{"formula": "BaAg3Sb2", "sg": "C2/m", "xc": "PET-OMAD-S (machine-learned potential)", "formation energy [eV per atom]": -0.39}
{"formula": "Sc2IrPtIn4", "sg": "Amm2", "case": "neutral scandium vacancy (V(Sc)) (next to 2 Ir), 24-atom cell, from the pure elements", "xc": "r2SCAN meta-GGA", "formation energy [eV]": 2.69}
{"formula": "Ti4Pt3", "sg": "R-3", "case": "neutral interstitial hydrogen atom (H(i)), 28-atom cell, Ti-rich", "xc": "SevenNet-l3i5 (machine-learned potential)", "formation energy [eV]": -0.26}
{"formula": "Cd4ZnS4Te", "sg": "Cm", "case": "neutral Cd vacancy (site 2 of 4), 30-atom cell, from the pure elements", "xc": "HSE06 hybrid DFT", "remark": "doubtful: it includes the strain energy of another functional's geometry", "formation energy [eV]": 2.09}
{"formula": "Sb2Se2Te", "sg": "R3m", "case": "substitutional tantalum on the antimony site (Ta(Sb)) (next to 6 Se), 1 in 14", "xc": "MACE-MPA-0 (machine-learned potential)", "remark": "doubtful: it includes the strain energy of another functional's geometry", "substitution energy [eV]": -0.65}
{"formula": "Ag4CuS2", "sg": "R-3m", "xc": "DFT (PBEsol)", "remark": "doubtful: the average over energy may be far from the value at the Fermi level itself, and can even change the other way", "density of states within about 0.2 eV of the Fermi level [states/eV per atom]": 0.306}
{"formula": "(101) Ag4SnSb surface", "sg": "P4/mmm", "case": "13.6 Å film", "xc": "HSE06 hybrid DFT", "remark": "doubtful: it includes the strain energy of another functional's geometry", "surface energy [J/m²]": 0.58}
{"formula": "CaF2", "sg": "Fm-3m", "case": "Zr substituting for Ca, 1 in 8", "xc": "HSE06 hybrid DFT", "remark": "doubtful: it includes the strain energy of another functional's geometry", "substitution energy [eV]": 3.97}